Within transition-state theory on r2SCAN+rVV10, the reaction SiH2Cl2(g) → SiHCl2* + H* (dissociative adsorption) at two bonded surface atoms (bare Si and bare Si) on hydrogen-passivated silicon (110) surface outside the reaction site (1.25 nm² cell) (remark: this method missed its lab check on barriers) is found to have a log10 of the rate coefficient in s⁻¹ for crossing the barrier out of the adsorbed state at 800 °C of 10.4 and a log10 of the rate coefficient in s⁻¹ for crossing the barrier out of the adsorbed state at 1000 °C of 10.6.
Within transition-state theory on HSE06-D3(BJ)//r2SCAN+rVV10, the reaction O-H* + O-SiH2I* → (O)2SiH2* + HI (later ligand exchange; following O-H* + SiH2I2 → O-SiH2I* + HI; the grafted Si is bonded to one O of the surface) on OH-covered a-SiO₂ with 4.1 OH nm⁻² (1.45 nm² cell) (remark: r2SCAN+rVV10 missed its lab check on barriers; one patch of a glass that a learned potential made) is found to have a log10 k (k in s⁻¹) at 100 °C of 1.4, a log10 k (k in s⁻¹) at 200 °C of 3.4, a log10 k (k in s⁻¹) at 300 °C of 4.7 and a log10 k (k in s⁻¹) at 400 °C of 5.6.
Within transition-state theory on RPBE//r2SCAN+rVV10, the reaction N-H* + N-SiH2I* → (N)2SiH2* + HI (later ligand exchange; following N-H* + SiH2I2 → N-SiH2I* + HI; the grafted Si is bonded to one NH of the surface) on β-Si₃N₄(0001) bearing 6.0 NH₂ groups and 6.0 NH groups per nm² (1.50 nm² cell) (remark: r2SCAN+rVV10 missed its lab check on barriers; the products lie above the transition state) is found to have a log10 k (k in s⁻¹) at 100 °C of -4.3, a log10 k (k in s⁻¹) at 200 °C of -0.9, a log10 k (k in s⁻¹) at 300 °C of 1.2 and a log10 k (k in s⁻¹) at 400 °C of 2.7.
Within transition-state theory on RPBE//r2SCAN+rVV10, the reaction H* + H* → H2(g) (recombinative desorption) with one atom from each of two neighbouring top atoms that aren't dimerised (SiH-H and SiH-H) on H-covered Ge(001)-2×1, with its top layer of Si (2.56 nm² cell) (remark: r2SCAN+rVV10 missed its lab check on barriers; a lower path may exist) is found to have a log10 k (k in s⁻¹) at 300 °C of -6.5, a log10 k (k in s⁻¹) at 400 °C of -3.2 and a log10 k (k in s⁻¹) at 500 °C of -0.8.